Simulation summary

S in place of one Ni atom 0.7 Å below the Ni-terminated δ-Ni2Si(100) surface (axes b < a < c, S relaxes off the site) was studied in BEEF-vdW on rescaled rev-vdW-DF2 geometries (remark: the same calculation in rev-vdW-DF2 missed its lab check on pure metals; run without spin, though it may be magnetic; metastable, as the impurity lies lower away from the site), where its solute segregation energy (zero at the corresponding site 3.8 Å deep, negative where this site is more stable) equals -2.06 eV.
an isolated neutral N–Cd atom pair (spin treatment: unrestricted, state: lowest found) was studied in scalar-relativistic r²SCAN, where its twice the total spin projection (2S_z) at 1 Å equals 1, its twice the total spin projection (2S_z) at 1.1 Å equals 1, its twice the total spin projection (2S_z) at 1.2 Å equals 1, its twice the total spin projection (2S_z) at 1.3 Å equals 1, its twice the total spin projection (2S_z) at 1.4 Å equals 1 and its twice the total spin projection (2S_z) at 1.5 Å equals 1.
A W dopant on a Hf site in HfZrO<sub>4</sub> [P2<sub>1</sub>] (alloy with ordered site occupancies) was studied in r2SCAN meta-GGA, where its Q<sub>Bader</sub>(W), q = -4 equals 1.07 e.
A Ca dopant on a Si site in 4H-SiC (lowest-energy configuration for each charge state) was studied in HSE06 hybrid DFT (remark: the spin is unsure; not checked against measurements), where its Ω<sub>rel</sub> at q = 0 equals 13.4 Å3, its dE_f/dε for biaxial strain in the (001) plane, tension positive, q = 0 equals -385 meV/% and its ∂E<sub>form</sub>/∂ε for [100] uniaxial loading with free lateral relaxation, tensile strain positive, charge 0 equals -152 meV/%.
tetragonal (P42/nmc) Hf0.25Zr0.75O2 with Y on 12.5% of the cation sites and compensating vacancies on 3.12% of the O sites (stress-free, one quasi-random Zr21Hf7Y4O62 cell) was studied in r²SCAN+rVV10 (remark: the tetragonal cell is distorted, and is tetragonal only on average), where its volumetric mass density equals 6.935 g/cm3 and its ω<sub>eff</sub> of the polar phonons equals 246 cm-1.
Ir_Ta substitutional defect in amorphous Ta<sub>40</sub>W<sub>35</sub>Si<sub>25</sub> (mean of the per-site values) was studied in r2SCAN meta-GGA (remark: a learned potential made the glass), where its q<sub>Bader</sub>(Ir) equals -1.37 e, its V<sub>Bader</sub>(Ir) equals 19.7 Å3, its local magnetic moment of Ir equals 0.0 μ_B and its d<sub>min</sub>(Ir–X), X = any neighbouring atom equals 2.45 Å.
Within DD-r²SCAN + one-dimensional multiphonon theory with HSE06 coupling, a Hg dopant on a Hf site in monoclinic HfO<sub>2</sub> (total spin moment of 1 μB in the -1 charge state and 0 μB in the -2 charge state) (remark: the host also self-traps holes; other routes probably dominate; near or past the s-wave limit, so it only shows fast capture; depends on where the coupling is taken; such values missed their lab check badly, and real capture can be far faster) is found to have a direct nonradiative multiphonon hole capture cross section at T = 300 K, initial charge state -2 of 1.2e-17 cm².
The band of the antisymmetric deformation of CH3 bonded to Si (6 modes per cell) at the reacting site after the step Si-H* + SiMe3(NMe2) → Si-SiMe3* + HNMe2 on H/Si<sub>0.5</sub>Ge<sub>0.5</sub>(100)-(2×1) with two H per dimer (one on each atom) (lateral cell size 1.2 nm²) was studied in r²SCAN+rVV10 (remark: one random arrangement of the alloy; the product may have lower forms), where its minimum harmonic wavenumber among the band's modes equals 1427 cm-1, its harmonic frequency ω of the band's highest-frequency mode equals 1450 cm-1, its harmonic vibrational frequency for an electric field normal to the surface equals 1435 cm-1 and its harmonic wavenumber for an electric field parallel to the surface equals 1440 cm-1.
N_O in amorphous In-Zn oxide (In:Zn = 5:1) (In–O bond distances of 2.06, 2.13 and 2.24 Å at this oxygen site before the defect is introduced) was studied in HSE06 hybrid DFT (remark: a learned potential made the glass; not checked against measurements, and a related check on crystals missed; a single hole may be bound too weakly; one site in one model), where its E<sub>CBM</sub> - E(0/-) equals -0.14 eV and its E(0/-) - E<sub>VBM</sub> equals 2.03 eV.
The reaction [C4H11O3Si]* + Mo(CO)6 → [C4H11O3Si]Mo(CO)5* + CO at a full inhibitor layer of butyltrihydroxysilane (bound by Si(nBu)(OH)3 + OH* → SiC4H11O3* + H2O; 3.6 per nm²), less one molecule per cell, on a-Al<sub>2</sub>O<sub>3</sub> (7.2 OH/nm²) (supercell area 1.11 nm², p<sub>gas</sub> = 10 Pa) was studied in transition-state theory on optB88-vdW//r²SCAN+rVV10 (remark: not checked against measurements; one patch of a glass that a learned potential made; the reference layer relaxed to a lower form; the slab has a lower form; with estimated vibrations), where its E<sub>a</sub>(from adsorbed state, 250 °C) in the Arrhenius rate law equals 1.35 eV, its log k (base 10, k in s⁻¹) for the surface reaction from the adsorbed state at 250 °C equals -0.4, its base-10 logarithm of the reverse rate coefficient in s⁻¹ at 250 °C equals 7.4 and its log10 of the reactive sticking coefficient at 250 °C equals -9.0.
An O atom (bonded to 3 In and 1 Zn; 3.22 Å from the defect) at an O vacancy (charge 0; the missing O was bonded to 1 In, 1 Ga and 2 Zn; nearest metals Ga at 1.5 Å, Zn at 1.8 Å, In at 2.3 Å, Zn at 2.6 Å and Ga at 3.4 Å) in amorphous InGaZnO<sub>4</sub> cooled from the melt at 270 K/ps was studied in r2SCAN meta-GGA (remark: such values missed their lab check; a learned potential made the glass; the structure isn't a minimum in HSE06; includes a lasting rearrangement of the glass), where its C_Q (e²qQ/h) of ¹⁷O equals 3.19 MHz and its EFG asymmetry parameter η equals 0.41.
Within transition-state theory on rev-vdW-DF2//r²SCAN+rVV10, the reaction [C4H9S]* + Ru(PhEt)(Et-chd) → [C4H9S]Ru(PhEt)* + Et-chd (Ru(PhEt)(Et-chd) = (1-ethyl-1,4-cyclohexadiene)(ethylbenzene)ruthenium) at a full inhibitor layer of butanethiol (bound by BuSH → C4H9S* + ½ H2; 5.7 per nm²) on clean (0001) facet of Ru (supercell area 1.57 nm², p<sub>gas</sub> = 10 Pa) (remark: not checked against measurements; from a constrained structure, not a true saddle; its electronic state is in doubt; the final products' energy is unknown; with estimated vibrations) is found to have a log10 of the net rate per site in s⁻¹ at 150 °C, ignoring competing reactions of -83.7, a log10 of the net rate per site in s⁻¹ at 250 °C, ignoring competing reactions of -67.8 and a log10 of the net rate per site in s⁻¹ at 350 °C, ignoring competing reactions of -56.9.
A Cr dopant on a Ti site in TiN was studied in DFT (PBEsol) (remark: not checked against measurements), where its ΔE^f (hydrostatic, ΔV/V<sub>0</sub> = -1.5%) equals -54 meV, its ΔE^f (hydrostatic, ΔV/V<sub>0</sub> = +1.5%) equals 50 meV, its ΔE<sub>f</sub> at -2% biaxial strain in the (001) plane equals -129 meV, its ΔE<sub>f</sub> at +2% biaxial strain in the (001) plane equals 95 meV, its formation energy change ΔE<sub>form</sub> (uniaxial stress ∥ [100], -1% strain) equals -25 meV and its formation energy change ΔE<sub>form</sub> (uniaxial stress ∥ [100], +1% strain) equals 22 meV.
the reaction Ti(CH3)2Cp2(g) + 2 SiH4(g) → TiSi2(s) + 6 C2H4(g) was studied in RPBE//rev-vdW-DF2 (remark: this method missed its lab check, putting depositions too far uphill), where its reaction energy from total electronic energies equals -0.34 eV, its ΔG<sub>rxn</sub> (200 °C, each gas at 1 bar) equals -2.39 eV, its ΔG<sub>rxn</sub> (300 °C, each gas at 1 bar) equals -2.89 eV and its ΔG<sub>rxn</sub> (400 °C, each gas at 1 bar) equals -3.38 eV.
Within r²SCAN on HSE06 geometries, Mo on Si's site in diamond cubic Si [Fd-3m] (charge 0, spin 1, about Td symmetry, nucleus: Si with 4 Si at 2.35 to 2.36 Å, 3.89 Å from the atom with the most spin, mean of 12 alike) is found to have a site spin magnetisation (Voronoi-cell integration) of 0.017 electrons.
Within DD-PBE0 on r²SCAN+rVV10 geometries, NaCl-type MgO with 8 Be substituted for Mg per 16 formula units (SQS, no configurational averaging, zero stress, space group: P1) (remark: not checked against measurements; the rock-salt cell is probably only metastable) is found to have a calculated electronic band gap of 7.62 eV.
the reaction CH4* → CH3* + H* on Mo(110) precovered with 7.1 CH3 per nm² (1.12 nm² cell) was studied in RPBE//rev-vdW-DF2 (remark: the layer rearranges into a higher form than its reference, and a lower one may exist), where its activation energy of the reverse reaction from the separately adsorbed products equals 0.97 eV, its apparent activation energy relative to the gas-phase reactant equals 1.88 eV and its change in apparent activation energy relative to the clean surface, both measured from the gas phase equals 0.74 eV.
Within r2SCAN meta-GGA, an O atom (bonded to 2 Ga and 1 Zn at 1.85 to 2.04 Å) in amorphous mixed oxide of indium, gallium and zinc in the atomic proportions 1:4:1 (defect-free quenched configuration #1) (remark: such values missed their lab check; a learned potential made the glass) is found to have a C_Q (e²qQ/h) of ¹⁷O of 4.93 MHz and an EFG asymmetry parameter η of 0.38.
Within B3LYP-D4/C-PCM with no outer waters, aqueous [TeCl2(OH)2(H2O)] (distorted square pyramidal, singlet) is found to have a length of the O–H bond to the most positive H atom of 0.972 Å, a vibrational ZPE of 135.3 kJ/mol and a coordination number of Te of 5.
Within r²SCAN+rVV10, a Cl atom (bonded to B; accepting an H bond from O; one of 3 alike) of intact adsorbed BCl3 on a-SiO<sub>2</sub> (4.1 OH/nm²) (at a coverage of 0.69/nm²) (remark: one small patch, and a learned potential made the glass; the surface is metastable, as it has a lower form) is found to have an interatomic distance between bonded Cl and B atoms of 1.83 Å, a d(H···A) of the H-bond accepted from O of 2.48 Å and a height z (z = 0 at the top heavy atom of the adsorbate-free surface) of 2.3 Å.
self-trapped holes (a peroxide at charge +2) in amorphous In-Zn oxide (In:Zn = 1:2) (on atoms within a few Å of an O site at the top of the valence band, originally bonded to Zn at 1.91 Å, Zn at 2.00 Å, In at 2.11 Å, Zn at 2.40 Å) was studied in r2SCAN meta-GGA (remark: a learned potential made the glass; not checked against measurements, and a related check on crystals missed; a single hole may be bound too weakly; one site in one model; the holes would rather be in the valence band), where its E<sub>CBM</sub> - E(2+/+) equals 1.09 eV, its E<sub>CBM</sub> - E(+/0) equals 0.99 eV, its E(2+/+) - E<sub>VBM</sub> equals -0.19 eV and its E(+/0) - E<sub>VBM</sub> equals -0.09 eV.
Within RPBE on rescaled r²SCAN geometries, Mo3Al [Pm-3n] (remark: not checked against measurements) is found to have a bulk ballistic G/A along [1-21] (T = 300 K) of 0.511 ×10¹⁵ S/m².
scission of CH<sub>2</sub>CHCCH* into CH<sub>2</sub>CHCC* and H* on the (011) face of PtSi terminated by Si (axes b < a < c) was studied in harmonic transition-state theory on RPBE//rev-vdW-DF2 (remark: the surface itself rearranges), where its log10 of the reverse reaction rate per site in s⁻¹ at unit coverages and 300 °C equals 2.5.
A Ga atom (bonded to 4 O; 2.95 Å from the defect) at an O vacancy holding one H (charge +1; as H on metal; the missing O was bonded to 2 Ga and 1 Zn; nearest metals Ga at 1.7 Å, Zn at 1.9 Å, Ga at 2.1 Å, Ga at 2.9 Å and In at 3.5 Å) in amorphous In-Ga-Zn oxide (In:Ga:Zn = 1:3:2) was studied in r2SCAN meta-GGA (remark: not checked against measurements; a learned potential made the glass; without the cell's charged background, about 0.2 eV higher per unit of positive charge; with the core hole its sign may differ), where its initial-state Ga 1s core-level binding energy shift relative to the Ga average in the defect-free film equals -0.27 eV and its Ga 1s binding energy shift in the initial-state approximation, relative to the same atom without the defect equals -0.18 eV.